Computed values

Si impurity at the fcc Rh Σ9 (114)[11̄0] symmetric tilt GB, solute coverage 0.82 atoms/nm² by PBEsol (remark: the same calculation in r2SCAN missed its lab check) => segregation energy at the most stable site, relative to the most stable site in bulk Rh (negative = bound) -0.42 eV
Cu diffusion along the coincidence interface of Rh(111) with Ti-terminated TiN(111), matched at 16:13 surface cells, rotated by 13.9°, TiN strained by -0.4% and -0.4% by RPBE (remark: the same calculation in r2SCAN missed its lab check; an idealized interface; metastable, as the host can rebuild around the defect) => ΔE_seg (reference: most stable solute site in bulk Rh, negative = segregation favored) -0.18 eV